Calculated properties

Task: estimate the HSE06 on r²SCAN geometries result for an O atom (bonded to 1 Ga and 3 Zn; 3.43 Å from the defect) at an O vacancy holding one H (charge +1; as H on metal; the missing O was bonded to 1 Ga and 2 Zn; nearest metals Ga at 1.7 Å, Zn at 1.9 Å, Zn at 3.3 Å, Zn at 3.3 Å and Ga at 3.3 Å) in gallium zinc oxide (amorphous, 1 Ga per 2 Zn) (remark: such values missed their lab check; a learned potential made the glass).
Answer: ¹⁷O quadrupole coupling constant (C_Q) -2.29 MHz

Task: estimate the LDA on r²SCAN+rVV10 geometries result for a free-standing (110) film of 6 cation layers cut from rutile (P42/mnm) TiO2 (2×1 cell, bare, doped with 2 Lu for Ti and 1 O vacancy per 38 Å² cell, dopants in the outermost cation layer) (remark: the same calculation in r2SCAN+rVV10 missed its lab check).
Answer: E_seg(Lu) vs. slab center, negative means segregation is favored -0.587 eV per Lu

Task: estimate the ωB97M-V/SMD//B3LYP-D4 with 12 explicit outer waters and a learned potential's vibrations result for the aqueous conversion of [Pb(H3SiO4)2(H2O)2] (seesaw, singlet, ligand bound by 2 O, protonated at O ×6) to [Pb(H3SiO4)2(H2O)] (trigonal pyramidal, singlet, ligand bound by 2 O, protonated at O ×6) (balanced by liquid water; ligand, in any protonation state: silicate) (remark: not checked against measurements; unsure by about 10 kJ/mol).
Answer: standard-state Gibbs free energy change (25 °C) 20.0 kJ/mol

Task: estimate the PW6B95-D3(BJ)//ωB97X-D3(BJ) result for the reactant complex of the gas-phase protolysis Pt(CH3)2CpCl + HCl → Pt(CH3)CpCl2 + CH4 (singlet) (remark: not checked against measurements).
Answer: 298 K enthalpy referenced to the isolated reactants -31.9 kJ/mol

Q: What does harmonic transition-state theory on optB88-vdW//rev-vdW-DF2 give for CH3CH2OH(ads) → CH3CH2O(ads) + H(ads) on Ru(0001) at a CH2CHCH2 precoverage of 2.9 nm⁻² (1.02 nm² of surface per periodic cell) (remark: the same calculation in rev-vdW-DF2 missed its lab check on clean surfaces' barriers; any barrier to entering the layer is left out)?
A: The log10 of the reactive sticking probability at 300 °C, assuming no blocking by the layer is -0.5.

Q: What does BEEF-vdW on rev-vdW-DF2 geometries give for an ordered monolayer of the thiol C11H24S (R-SH → RS* + ½ H2, R = undecyl) on bare (110)-oriented tantalum surface (remark: this kind of calculation missed its lab check)?
A: The packing density with the lowest energy per molecule among 3.72, 4.35 and 5.21 is 4.35 molecules/nm².

Task: estimate the r²SCAN-D4//ωB97X-D3(BJ) result for the gas-phase dissociative electron attachment e⁻ + Zr(tBu)(OMe)3 → Zr(tBu)(OMe)2⁻ + OCH3 (remark: not checked against measurements).
Answer: 0 K thermochemical limit for the reaction 4.69 eV

Q: What does r²SCAN give for diffusion of the interstitial F along the coincidence interface of tetragonal MoSi2(110) with Ta-terminated WC-type TaN(0001) (4:9 supercell match, relative rotation 0.1°, with the strain (2.8% and 2.5%) applied to TaN) (remark: this method missed its lab check; an idealized interface)?
A: The defect segregation energy, E_seg, from the MoSi2 bulk to the boundary (negative for attraction) is -3.95 eV.

Q: What does r²SCAN+rVV10 give for the reaction Zr(NH2)3* + F* + NH3(g) → Zr(NH2)4* + HF(g) at the added Zr atom (originally bonded to 6 F) on β-ZrF4(100) with one additional formula unit of ZrF4 (simulation cell with a 1.54 nm² cross-section parallel to the surface) (remark: not checked against measurements; a state may be metastable)?
A: The reaction energy of the ligand's uptake is 0.97 eV.

Task: estimate the LAK on r²SCAN geometries result for an O atom (bonded to 2 Ga and 1 Zn; 3.14 Å from the defect) at an O vacancy holding one H (charge -1; as H on metal; the missing O was bonded to 3 Ga; nearest metals Ga at 1.5 Å, Ga at 1.7 Å, Ga at 2.1 Å, Zn at 3.6 Å and Ga at 3.6 Å) in gallium zinc oxide (amorphous, 2 Ga per 1 Zn) (remark: such values missed their lab check; a learned potential made the glass; metals trap two of the electrons).
Answer: ¹⁷O quadrupole coupling constant (C_Q) 4.49 MHz

Task: estimate the r²SCAN molecular dynamics result for the recoil ejection of Mo from the surface of clean Mo(100) surface after addition of 7.6 S/nm² (Mo kicked along the outward surface normal with 8.432 eV, bonded by 9 Mo-Mo and 4 Mo-S bonds, 1.25 Å beneath the topmost atom, 0.79 nm² supercell, T = 0 K, single trajectory).
Answer: instantaneous Ek of Mo in the surface-normal direction at 14.14 fs 7.41 eV, instantaneous Ek of Mo in the surface-normal direction at 26.44 fs 5.63 eV, instantaneous Ek of Mo in the surface-normal direction at 43.42 fs 4.42 eV, instantaneous Ek of Mo in the surface-normal direction at 62.4 fs 3.47 eV, instantaneous Ek of Mo in the surface-normal direction at 80.4 fs 2.60 eV and instantaneous Ek of Mo in the surface-normal direction at 105.36 fs 1.72 eV

Q: What does r²SCAN+rVV10//rev-vdW-DF2 give for the bond-breaking step SiIN(CH3)2* → N(CH3)2* + SiI* on the Mo/Si-terminated (110) slab of tetragonal MoSi2 (remark: the same calculation in rev-vdW-DF2 missed its lab check; an adsorbate has partly split)?
A: The transition-state energy relative to the adsorbed reactant is 1.12 eV.

Task: estimate the RPBE//rev-vdW-DF2 result for the SiH3Cl* → SiH2Cl* + H* step on CoSi2(111) with Si termination and 3.4 EtCp per nm² preadsorbed (1.49 nm² of surface per periodic cell) (remark: the layer has a lower arrangement that the search missed; DFT didn't follow the whole path; the reactant is unbound in this method, so this means little).
Answer: transition-state energy relative to the adsorbed reactant 1.97 eV

Q: What does PBEsol give for the Mo–vacancy pair (V_Ni–Mo_Ni) in Ni (at the global minimum of its migration energy profile)?
A: The site-projected magnetic moment at the solute, μ_solute is -0.2 Bohr magnetons and the change in total magnetic moment due to the defect is -5.4 Bohr magnetons.

Task: estimate the r²SCAN result for He migration by the interstitial mechanism in cubic Sc2O3 (Ia-3) (path: the lowest for long-range travel, charge 0) (remark: not checked against measurements).
Answer: migration energy Em at ΔV/V0 = -1.5% (hydrostatic) 1.148 eV, migration energy Em at ΔV/V0 = +1.5% (hydrostatic) 1.071 eV, diffusion barrier with -2% equibiaxial strain applied in the (001) plane (most favourable orientation) 1.078 eV, diffusion barrier with +2% equibiaxial strain applied in the (001) plane (most favourable orientation) 0.988 eV, migration energy at -1% strain under uniaxial stress along [110], most favorable orientation 1.100 eV and migration energy at +1% strain under uniaxial stress along [110], most favorable orientation 1.067 eV

Q: What does harmonic transition-state theory on optB88-vdW//rev-vdW-DF2 give for the reaction RhCp(CO)2* → RhCp(CO)* + CO* on Rh(211) precovered with 7.9 NH per nm² (1.78 nm² of surface per periodic cell) (remark: the same calculation in rev-vdW-DF2 missed its lab check on clean surfaces' barriers; the barrier may be too high, as the path starts above the reactants' lowest state; may be too fast, as any rise to the separated fragments isn't counted)?
A: The log10 of the reactive sticking probability at 300 °C, assuming no blocking by the layer is 0.0.